Compound & Symmetry & System & Theory & Remark & Result \\
\hline
MnHgC$_4$N$_4$S$_4$ & P1, #1 & neutral C on the N site (C$_{N}$), 28 atoms/cell & PBEsol+DMFT & - & largest lasting moment of a d shell in the paramagnet 4.711 μB; largest instantaneous moment of a d shell 4.742 μB \\
Nb$_4$InB$_2$P & P-6m2, #187 & - & r²SCAN & - & density of states within about 0.2 eV of the Fermi level 0.224 states/eV per atom \\
Sn2GeS2Se4 & P3m1 & Bi substituting for Sn (next to 3 S and 3 Se), 1 in 8 & MS1 & doubtful: it includes the strain energy of another functional's geometry & substitution energy 1.3 eV \\
nickel dichloride & P6$_3$mc, #186 & sheet, 3-layer slab & r2SCAN+rVV10 & - & mean distance to the nearest neighbour 2.389 Å; height between the outermost atoms 14.11 Å; mean spacing of the layers 5.733 Å \\
SrNiSi$_2$ & R3m, #160 & - & HSE06 & - & density of states within about 0.2 eV of the Fermi level 0.230 states/eV per atom; mean Fermi velocity 6.012 10⁵ m/s \\
Cd$_3$HgSe$_3$S & Amm2, #38 & - & WC & - & formation energy -0.5 eV per atom \\
TiPdNiAl & F-43m, #216 & neutral Ti on the Ni site (Ti$_{Ni}$), 32 atoms/cell & PBEsol+SOC & - & density of states within about 0.4 eV of the Fermi level 0.838 states/eV per atom; net spin moment of the cell 0.006 μB; largest spin moment on one atom 0.002 μB \\
NiZnAs & F-43m, #216 & Al substitutional on Zn (Al$_{Zn}$), 1/8 substitution & PBEsol+DMFT & - & largest lasting moment of a d shell in the paramagnet 0.038 μB; largest instantaneous moment of a d shell 0.944 μB \\
Fe$_4$CoAl(101) surface & P4/mmm, #123 & d$_{slab}$ = 10.7 Å & r²SCAN & - & surface energy 2.3 J/m² \\
MgYPt$_2$(110) surface & P4/mmm, #123 & d$_{slab}$ = 4.9 Å & PBEsol & doubtful & work function 3.7 eV \\
W$_2$Mo$_5$CrN$_8$ & P3m1, #156 & - & optB86b-vdW & doubtful: it includes the strain energy of another functional's geometry & formation energy -0.6 eV per atom \\
BaTeI & Immm & (010) surface, 6.5 Å film & HSE12 & - & ionization potential 5.7 eV \\